DFT results

Compound & System & Theory & TS distance between the H and C atoms that become bonded [Å] & TS distance between the Ga and O atoms that become bonded [Å] & TS bond length of the O–H bond that is cleaved [Å] & TS bond length of the Ga–C bond that is cleaved [Å] & Lower bound on the imaginary vibrational wavenumber of the transition state [cm⁻¹] \\
\hline
hydroxylated beta-Ga$_{2}$O$_{3}$ (010) surface with 5.8 terminal and 5.8 bridging OH groups per square nanometre & reaction O-H* + GaMe2Cl → O-GaMeCl* + CH4 (first ligand exchange), lateral cell area of 1.37 nm² & r²SCAN+rVV10 & 1.34 & 2.17 & 1.33 & 2.18 & 1086 \\